DFT results

Nb₂W₂SSe₇ (#6)
functional: r²SCAN+D3(BJ)
lattice constant a: 5.820 Å
lattice constant b: 3.358 Å
lattice constant c: 12.87 Å
density: 7.518 g/cm³
mean distance to the nearest neighbour: 2.528 Å
β of the conventional cell: 90.12 °